DFT results

Compound	Space group	System	Theory	Remark	Formation energy [eV]
InAuAs$_2$	C2/m	neutral arsenic vacancy defect, 36-atom cell, μ$_i$ = μ$_i$(pure element)	HSE06	doubtful: it includes the strain energy of another functional's geometry	1.89
GeSi$_3$C$_3$Sn	C2	neutral antisite silicon on the tin sublattice, 32-atom cell, μ$_i$ = μ$_i$(pure element)	LDA	doubtful: it includes the strain energy of another functional's geometry	-0.84
W$_3$Ni$_2$N	P4$_1$32	neutral antisite nitrogen on the nickel sublattice, 24-atom cell, μ$_i$ = μ$_i$(pure element)	PBEsol	-	3.42
MnPt$_7$	I4/mmm	neutral manganese vacancy defect, 32-atom cell, Mn-rich growth conditions	PBEsol	-	1.75
Ca2AgAl7	P4mm	neutral Al-on-Ag antisite, 40-atom cell, from the pure elements	r2SCAN+SOC	doubtful: it includes the strain energy of another functional's geometry	0.49
Sr$_2$AgBi	Fm$\bar{3}$m	neutral interstitial hydrogen, 32-atom cell, μ$_i$ = μ$_i$(pure element)	PBEsol	-	0.35
La4Te7	Cmm2	neutral Te vacancy (5-fold site), 33-atom cell, La-rich	LDA	doubtful: it includes the strain energy of another functional's geometry	1.28
SrAuO2	C2/m	neutral Sr vacancy, 24-atom cell, from the pure elements	r2SCAN+rVV10	doubtful: it includes the strain energy of another functional's geometry	8.45
HfMoSi	Pnma	neutral silicon vacancy defect, 24-atom cell, μ$_i$ = μ$_i$(pure element)	PET-OMat-S (machine-learned potential)	-	3.75
Ag3PtF7	Cm	neutral Ag vacancy (3-fold site), 33-atom cell, from the pure elements	vdW-DF-C09	doubtful: it includes the strain energy of another functional's geometry	1.19
Ni$_7$Ge$_4$	P$\bar{6}$m2	neutral nickel vacancy defect (site 1 of 4), 33-atom cell, Ni-rich growth conditions	HSE06	doubtful: it includes the strain energy of another functional's geometry	0.17
TaTi$_2$SnS$_8$	C2/m	neutral sulfur vacancy defect (site 3 of 4), 24-atom cell, μ$_i$ = μ$_i$(pure element)	HSE06+D3(BJ)	doubtful: it includes the strain energy of another functional's geometry	2.18